formula  functional  remark  adatom hop rate per path along the second-easiest diffusion direction at 250 °C [s⁻¹]  adatom hop rate per path along the second-easiest diffusion direction at 400 °C [s⁻¹]
single Ge adatom on bare α-quartz SiO2(0001), closed by siloxane bridges  transition-state theory on HSE06//r2SCAN+rVV10 with r2SCAN+rVV10's prefactor  the same calculation in r2SCAN+rVV10 missed its lab check on barriers; the prefactor is assumed, and may be tenfold off; only a scale, as the barrier is under 3 kT  1.9e+11  3.4e+11